{"compound": "the gas-phase reaction Ir(MeCp)(chd) + NH3 → Ir(NH2)(chd) + MeCpH", "system": "chd: 1,3-cyclohexadiene", "method": "transition-state theory on r2SCAN-D4//PBE0-D3(BJ)", "remark": "not checked against measurements; the saddle lies below the separated products; the barrier from the reactants' complex may be much higher", "log10(k_obs/s⁻¹) under pseudo-first-order conditions, 100 Pa co-reactant, 200 °C": -12.4, "log10(k_obs/s⁻¹) under pseudo-first-order conditions, 100 Pa co-reactant, 300 °C": -9.9, "log10(k_obs/s⁻¹) under pseudo-first-order conditions, 100 Pa co-reactant, 400 °C": -8.1}
{"compound": "gas-phase reaction MgCp2 + H2O → MgCp(OH) + CpH", "method": "transition-state theory on ωB97M-V//PBE0-D3(BJ)", "remark": "not checked against measurements; the saddle lies below the separated products; the barrier from the reactants' complex may be much higher", "log10(k_obs/s⁻¹) under pseudo-first-order conditions, 100 Pa co-reactant, 200 °C": 0.5, "log10(k_obs/s⁻¹) under pseudo-first-order conditions, 100 Pa co-reactant, 300 °C": 1.0, "log10(k_obs/s⁻¹) under pseudo-first-order conditions, 100 Pa co-reactant, 400 °C": 1.4}
{"compound": "gas-phase reaction SiH3(NsBu2) + NH3 → SiH2(NH2)(NsBu2) + H2", "method": "transition-state theory on r2SCAN-D4//PBE0-D3(BJ)", "remark": "not checked against measurements; the barrier from the reactants' complex may be much higher", "log10(k_obs/s⁻¹) under pseudo-first-order conditions, 100 Pa co-reactant, 200 °C": -13.6, "log10(k_obs/s⁻¹) under pseudo-first-order conditions, 100 Pa co-reactant, 300 °C": -11.0, "log10(k_obs/s⁻¹) under pseudo-first-order conditions, 100 Pa co-reactant, 400 °C": -9.1}
{"compound": "the gas-phase reaction SnCl4 + H2O → SnCl3(OH) + HCl", "method": "transition-state theory on ωB97M(2)//PBE0-D3(BJ)", "remark": "not checked against measurements; the barrier from the reactants' complex may be much higher", "log10(k_obs/s⁻¹) under pseudo-first-order conditions, 100 Pa co-reactant, 200 °C": -3.9, "log10(k_obs/s⁻¹) under pseudo-first-order conditions, 100 Pa co-reactant, 300 °C": -2.6, "log10(k_obs/s⁻¹) under pseudo-first-order conditions, 100 Pa co-reactant, 400 °C": -1.7}